First-principles data

Compound; Symmetry; Case; Method; Remark; Result
SnSeTe; C2/m; biaxially strained by +0.5% in the (100) plane; HSE06; doubtful: the average over energy may be far from the value at the Fermi level itself, and can even change the other way; electronic density of states near the Fermi level (within about 0.2 eV) 0.297 states/eV per atom
Pd₃Ni₇; C2/m; -; EAM (force field); -; V/N 12.3 Å³/atom
TaAu6Ni2; C2/m; -; SG4; -; calculated E_g 0.00 eV
BaCaCo₂Si₂; P4mm; -; r2SCAN; -; V/N 22.7 Å³/atom
ordered Mg₀.₅Cd₀.₅O; P4/nmm; -; HSE06; -; "calculated minimum direct band gap 2.982 eV; harmonic average of the effective mass of holes over crystal directions 0.701 m_e"
Rb2TiWN4; I-4; -; MS-PBEl; -; calculated E_g 1.84 eV
YBi3Mo4N12; C2; -; r2SCAN; -; V/N 15.8 Å³/atom
TaVIr₆; P-6m2; -; MACE-MPA-0 (machine-learned potential); -; minimum optical phonon frequency ω_min at the Γ point (imaginary modes negative) 83.16 cm⁻¹
orthorhombic CsPbBr₃; Pnma; +1% [001] uniaxial strain; HSE06; -; calculated minimum direct band gap 3.882 eV
MgZrPt₄Ga₂; Amm2; biaxially strained by +1% in the (001) plane; r2SCAN; -; "electronic density of states near the Fermi level (within about 0.2 eV) 0.337 states/eV per atom; strain energy E_s 2.063 meV atom⁻¹; ⟨σ_∥⟩ (tension positive) 2.018 GPa"
Pt3CuNiAl3; I4mm; +1% biaxial strain in the (100) plane; PBEsol; -; "electronic density of states near the Fermi level (within about 0.4 eV) 0.463 states/eV per atom; strain energy E_s 1.874 meV atom⁻¹; ⟨σ_∥⟩ (tension positive) 2.640 GPa"
Cu₂CdGeSeS₃; P1; P1 ordering, 50% unlike pairs; HSE06; -; "theoretical density 4.844 g cm⁻³; average distance from each atom to its closest neighbor 2.313 Å; unit-cell edge length a 6.682 Å; unit-cell edge length b 6.701 Å; cell length c 7.869 Å"